compound & symmetry & theory & electron band mass [m0] \\
\hline
SrLuCuSe$_3$ & Cmcm, orthorhombic & r2SCAN meta-GGA & 0.56 \\
K$_6$O$_2$S & C2/m, monoclinic & r2SCAN+rVV10 & 0.46 \\
CaAsP & Cc, monoclinic & r2SCAN meta-GGA & 0.49 \\
Tl$_2$ThSnTe$_4$ & P2/m, monoclinic & r2SCAN+rVV10 & 1.30 \\
cubic ZrO$_2$ & - & r2SCAN meta-GGA & 1.00 \\
Bi$_2$ZnPdO$_6$ & R3, rhombohedral & r2SCAN meta-GGA & 0.69 \\
Ba2TmO3Cl & P4/nmm & r2SCAN meta-GGA & 0.72 \\
Pb$_3$Ho$_2$Sn$_3$S$_{12}$ & Pmc2$_1$, orthorhombic & r2SCAN meta-GGA & 0.47 \\